DFT results

PBE run on tantalum diselenide, sheet (remark: doubtful) finished: density of states within about 0.4 eV of the Fermi level = 0.643 states/eV per atom
PBEsol+SOC run on cubic NaPb3 in Pm-3m finished: density of states within about 0.4 eV of the Fermi level = 0.436 states/eV per atom